At the PBEsol level, MoGaN2 (space group P3m1) shows a DOS within ~0.2 eV of EF of 0.560 states/eV per atom, an average vF of 3.128 10⁵ m/s, a G_VRH of 75.17 GPa, an E_VRH of 202.4 GPa, an elastic stiffness constant C11 of 292.8 GPa and an elastic stiffness constant C12 of 158.6 GPa.

At the AM05 level, BaSrCuAs2 (space group Cmc21) (+4.5% shear, axes [001] and [010]) shows a DOS within ~0.2 eV of EF of 0.619 states/eV per atom, an E(ε) − E(0) of 3.556 meV atom⁻¹ and a shear component of the stress tensor of 0.927 GPa.

According to r2SCAN, Ti2GaC (space group R3m) has a DOS within ~0.2 eV of EF of 0.292 states/eV per atom, an average vF of 4.761 10⁵ m/s, a polarization-averaged intraband plasma energy of 3.772 eV, an intraband plasma frequency ωp (E ∥ ab) of 4.510 eV, an intraband plasma energy for polarisation parallel to the c axis of 1.420 eV and a direction-averaged resistivity scaling figure of merit (ρ0λ) of 18.55 10⁻¹⁶ Ω m².

According to GFN1-xTB (tight binding), GeSiC (space group Imm2) (-1.5% [100] uniaxial strain) has a DOS within ~0.2 eV of EF of 0.105 states/eV per atom, an E(ε) − E(0) of 2.374 meV atom⁻¹ and a uniaxial tensile stress (negative in compression) of -2.614 GPa.

At the OFR2 level, full-Heusler TiPd2Sn shows a DOS within ~0.2 eV of EF of 0.604 states/eV per atom and an average vF of 3.601 10⁵ m/s.

According to AM05+SOC, Sc2SbTe (space group P-6m2) has a DOS within ~0.2 eV of EF of 0.516 states/eV per atom and an average vF of 4.099 10⁵ m/s.

According to LDA, MnPd5 (space group P-62m) (remark: not the ground state) has a DOS within ~0.2 eV of EF of 1.371 states/eV per atom, a spin polarization around the Fermi energy of 31.21 % and a maximum local spin moment of 3.617 Bohr magnetons.

According to rev-vdW-DF2, LaOsGe3 (space group I4mm) has a DOS within ~0.2 eV of EF of 0.372 states/eV per atom.

According to PBEsol, Ga2BAlN3Sb (space group Pm) has a DOS within ~0.2 eV of EF of 0.102 states/eV per atom.

According to r2SCAN, Y2C (space group Cmcm) has a DOS within ~0.2 eV of EF of 0.736 states/eV per atom and an energy relative to the R-3m phase of 87.35 meV atom⁻¹.

At the LDA level, Sc2Rh3In2 (space group R-3m) shows a DOS within ~0.2 eV of EF of 0.501 states/eV per atom.

According to r2SCAN, ScIrCoAl (space group F-43m) has a DOS within ~0.2 eV of EF of 0.142 states/eV per atom and an average vF of 3.326 10⁵ m/s.

According to r2SCAN, PtPdNi2Si2 (space group P4mm) has a DOS within ~0.2 eV of EF of 0.142 states/eV per atom, a polarization-averaged intraband plasma energy of 3.659 eV, an intraband plasma frequency ωp (E ∥ ab) of 3.832 eV, an intraband plasma energy for polarisation parallel to the c axis of 3.283 eV, a direction-averaged resistivity scaling figure of merit (ρ0λ) of 27.74 10⁻¹⁶ Ω m² and a basal-plane ρλ of 25.16 10⁻¹⁶ Ω m².

At the LDA level, Cu3PSe4 (space group P-43m) shows a DOS within ~0.2 eV of EF of 0.372 states/eV per atom.

At the rev-vdW-DF2 level, BaSr (space group Pmmn) shows a DOS within ~0.2 eV of EF of 1.496 states/eV per atom and an average vF of 2.064 10⁵ m/s.

At the r2SCAN level, PbSi3Ge4 (space group R3m) (biaxial ε∥ = -1.5%, (0001) plane) shows a DOS within ~0.2 eV of EF of 0.142 states/eV per atom, an E(ε) − E(0) of 4.741 meV atom⁻¹ and an average in-plane stress (tensile positive) of -2.155 GPa.